Compound  System  Functional  Result
GaN(101̄0) with every surface Ga capped by one NH₂ and every surface N by one H  reaction N-H* + TiCl4 → N-TiCl3* + HCl (first ligand exchange), 0.99 nm² surface cell  r2SCAN+rVV10  length of the new titanium–nitrogen bond in the reaction product 1.80 Å
TiN(111), with a full layer of NH in the places of the next N  reaction N-H* + TiI4 → N-TiI3* + HI (first ligand exchange), 0.93 nm² cell  r2SCAN+rVV10  r(Ti-N), bond formed, in the product geometry 2.07 Å